Formula & Space group & Case & Functional & Remark & E_surf [J/m^2] \\
\hline
RhAl3 & P4/mmm, No. 123 & (110)-oriented surface, t_film = 6.0 Å & LDA & doubtful: it includes the strain energy of another functional's geometry & 1.69 \\
ordered PdSn0.5Ge0.5 & Pmn2_1, No. 31 & (100)-oriented surface, t_film = 7.1 Å & PET-MAD-S 1.6 (machine-learned potential) & - & 1.11 \\
B1 aluminum nitride & - & (001)-oriented surface, t_film = 8.1 Å & PBEsol+D3 & doubtful: it includes the strain energy of another functional's geometry & 1.97 \\
rutile VO2 & P42/mnm & (001) surface, 5.6 Å film & SevenNet-0 (machine-learned potential) & - & 0.97 \\